First-principles data

Calculations on monoclinic Zr4GeTe5(100) (space group C2/m, No. 12) with r2SCAN+rVV10 yield a surface energy of 0.19 J/m^2. With r2SCAN meta-GGA, we obtain for rhombohedral CsTe2O6(0001) (space group R-3m, No. 166) a surface energy of 0.69 J/m^2. Calculations on triclinic Hf7TiO16(001) (space group P1, No. 1) with r2SCAN+rVV10 yield a surface energy of 1.83 J/m^2. Calculations on triclinic Ca7Zn24GeO32(001) (space group P1, No. 1) with r2SCAN meta-GGA yield a surface energy of 0.70 J/m^2. Calculations on the (010) surface of CrB-type YGe (space group Cmcm) with r2SCAN meta-GGA yield a surface energy of 1.02 J/m^2. Calculations on monoclinic SrCa3Ni4(SO4)8(001) (space group C2, No. 5) with DFT (PBEsol) yield a surface energy of 0.48 J/m^2. Calculations on cubic Ca4GeSiO8(310) (space group F-43m, No. 216) with r2SCAN meta-GGA yield a surface energy of 0.97 J/m^2. With r2SCAN meta-GGA, we obtain for the (110) surface of Na3Ge3Mo2O12 (space group Ia-3d) (remark: perhaps lowered by a distortion) a surface energy of 0.67 J/m^2.